Computed values

PBEsol gives rhombohedral Ti2Pd2Sn (R-3m) an elastic constant C13 of 95.12 GPa, an elastic constant C33 of 242.3 GPa, an elastic constant C44 of 32.10 GPa, a largest spin moment on one atom of 0.566 μB, a Poisson's ratio (Hill average) of 0.414 and a longitudinal speed of sound in a polycrystal of 4.613 km/s.
PBEsol gives tetragonal Co5Si (P4/mmm) an elastic constant C13 of 219.0 GPa, an elastic constant C33 of 302.0 GPa, an elastic constant C44 of 174.3 GPa, a largest spin moment on one atom of 1.744 μB, a Poisson's ratio (Hill average) of 0.305 and a longitudinal speed of sound in a polycrystal of 6.665 km/s.
PBEsol predicts that hexagonal CaPtGa (P-6m2) has an elastic constant C13 of 50.45 GPa, an elastic constant C33 of 57.85 GPa, an elastic constant C44 of 30.57 GPa, a Poisson's ratio (Hill average) of 0.357, a longitudinal speed of sound in a polycrystal of 3.562 km/s and a transverse speed of sound in a polycrystal of 1.677 km/s.
PBEsol predicts that tetragonal MgCu2SiS4 (I-42m) has an elastic constant C13 of 69.33 GPa, an elastic constant C33 of 101.9 GPa, an elastic constant C44 of 40.93 GPa, a Poisson's ratio (Hill average) of 0.340, a longitudinal speed of sound in a polycrystal of 5.960 km/s and a transverse speed of sound in a polycrystal of 2.935 km/s.
PBEsol predicts that Mg2FeTaO6 (R3) (remark: not the ground state) has an elastic constant C13 of 98.73 GPa, an elastic constant C33 of 256.8 GPa, an elastic constant C44 of 66.14 GPa, a largest spin moment on one atom of 3.815 μB and a Poisson's ratio (Hill average) of 0.302.
PBEsol gives tetragonal HgZn2Te3 (I-4m2) an elastic constant C13 of 39.78 GPa, an elastic constant C33 of 65.26 GPa, an elastic constant C44 of 27.41 GPa, a Poisson's ratio (Hill average) of 0.317, a longitudinal speed of sound in a polycrystal of 3.362 km/s and a transverse speed of sound in a polycrystal of 1.741 km/s.
PBEsol predicts that rhombohedral Li4ZnN2 (R-3m) has an elastic constant C13 of 27.66 GPa, an elastic constant C33 of 229.5 GPa, an elastic constant C44 of 38.73 GPa, a Poisson's ratio (Hill average) of 0.224, a longitudinal speed of sound in a polycrystal of 6.841 km/s and a transverse speed of sound in a polycrystal of 4.082 km/s.
PBEsol predicts that Ba2SeH2 (P-3m1) has an elastic constant C13 of 23.57 GPa, an elastic constant C33 of 60.75 GPa, an elastic constant C44 of 20.81 GPa, a Poisson's ratio (Hill average) of 0.266, a longitudinal speed of sound in a polycrystal of 3.620 km/s and a transverse speed of sound in a polycrystal of 2.044 km/s.
PBEsol predicts that trigonal In2Ga4P5As (P3m1) has an elastic constant C13 of 38.69 GPa, an elastic constant C33 of 153.0 GPa, an elastic constant C44 of 37.51 GPa, a Poisson's ratio (Hill average) of 0.261 and a Vickers hardness (empirical estimate) of 6.390 GPa.
r2SCAN gives tetragonal CrCoPt2 (P4/mmm) (remark: doubtful: the cell isn't fully relaxed) an elastic constant C13 of 160.3 GPa, an elastic constant C33 of 304.4 GPa, an elastic constant C44 of 125.1 GPa, a largest spin moment on one atom of 3.122 μB, a Poisson's ratio (Hill average) of 0.346 and a longitudinal speed of sound in a polycrystal of 4.020 km/s.
PBEsol gives hexagonal InVSe2 (P-6m2) an elastic constant C13 of 18.15 GPa, an elastic constant C33 of 111.0 GPa, an elastic constant C44 of 11.30 GPa, a Poisson's ratio (Hill average) of 0.297, a longitudinal speed of sound in a polycrystal of 3.758 km/s and a transverse speed of sound in a polycrystal of 2.020 km/s.
PBEsol predicts that trigonal Mn6CN2 (P-31m) has an elastic constant C13 of 187.3 GPa, an elastic constant C33 of 401.7 GPa, an elastic constant C44 of 132.6 GPa, a largest spin moment on one atom of 1.689 μB, a Poisson's ratio (Hill average) of 0.308 and a longitudinal speed of sound in a polycrystal of 7.349 km/s.
r2SCAN predicts that tetragonal CrAl4 (I4/m) (remark: doubtful: it relaxed to a cell whose proportions differ from the given one's by over 8%) has an elastic constant C13 of 43.45 GPa, an elastic constant C33 of 137.1 GPa, an elastic constant C44 of 56.98 GPa, a largest spin moment on one atom of 2.694 μB, a Poisson's ratio (Hill average) of 0.226 and a longitudinal speed of sound in a polycrystal of 6.798 km/s.
PBEsol predicts that tetragonal V2In (I4/mmm) has an elastic constant C13 of 94.69 GPa, an elastic constant C33 of 218.2 GPa, an elastic constant C44 of 111.4 GPa, a Poisson's ratio (Hill average) of 0.244, a longitudinal speed of sound in a polycrystal of 5.897 km/s and a transverse speed of sound in a polycrystal of 3.433 km/s.
PBEsol gives tetragonal ZnTa2O6 (P42/mnm) an elastic constant C13 of 151.1 GPa, an elastic constant C33 of 379.8 GPa, an elastic constant C44 of 78.28 GPa and a Poisson's ratio (Hill average) of 0.314.
PBEsol predicts that LiScPb2O6 (R3) has an elastic constant C13 of 62.31 GPa, an elastic constant C33 of 152.3 GPa, an elastic constant C44 of 51.65 GPa and a Poisson's ratio (Hill average) of 0.285.
PBEsol gives tetragonal MgCu2GeTe4 (I-42m) an elastic constant C13 of 42.81 GPa, an elastic constant C33 of 66.07 GPa, an elastic constant C44 of 25.96 GPa and a Poisson's ratio (Hill average) of 0.332.
PBEsol predicts that SrMgZn2 (R-3m) has an elastic constant C13 of 18.43 GPa, an elastic constant C33 of 46.67 GPa, an elastic constant C44 of 11.97 GPa, a Poisson's ratio (Hill average) of 0.295, a longitudinal speed of sound in a polycrystal of 3.796 km/s and a transverse speed of sound in a polycrystal of 2.046 km/s.
optB88-vdW predicts that MgAg2SiSe4 (I-42m) has an elastic constant C13 of 47.97 GPa, an elastic constant C33 of 70.68 GPa, an elastic constant C44 of 13.47 GPa and a Poisson's ratio (Hill average) of 0.398.
PBEsol predicts that rhombohedral MgBiO3 (R-3) has an elastic constant C13 of 77.74 GPa, an elastic constant C33 of 194.6 GPa, an elastic constant C44 of 64.76 GPa, a Poisson's ratio (Hill average) of 0.274, a longitudinal speed of sound in a polycrystal of 5.550 km/s and a transverse speed of sound in a polycrystal of 3.095 km/s.
PBEsol predicts that Pd2AgGa (P4/mmm) has an elastic constant C13 of 141.6 GPa, an elastic constant C33 of 188.7 GPa, an elastic constant C44 of 75.51 GPa, a Poisson's ratio (Hill average) of 0.355, a longitudinal speed of sound in a polycrystal of 4.549 km/s and a transverse speed of sound in a polycrystal of 2.157 km/s.
rVV10 gives rhombohedral RbLaTl2Br6 (R3) (remark: doubtful: it relaxed to a cell whose proportions differ from the given one's by over 8%) an elastic constant C13 of 10.80 GPa, an elastic constant C33 of 9.25 GPa, an elastic constant C44 of 3.08 GPa and a Poisson's ratio (Hill average) of 0.410.
PBEsol predicts that trigonal Rb2NaIrCl6 (P-3m1) has an elastic constant C13 of 2.43 GPa, an elastic constant C33 of 19.82 GPa, an elastic constant C44 of 3.81 GPa, a Poisson's ratio (Hill average) of 0.240, a longitudinal speed of sound in a polycrystal of 2.307 km/s and a transverse speed of sound in a polycrystal of 1.350 km/s.
r2SCAN predicts that trigonal Mn2Rh3Sb (P-3m1) has an elastic constant C13 of 118.1 GPa, an elastic constant C33 of 317.8 GPa, an elastic constant C44 of 69.42 GPa, a largest spin moment on one atom of 4.088 μB, a Poisson's ratio (Hill average) of 0.315 and a longitudinal speed of sound in a polycrystal of 5.395 km/s.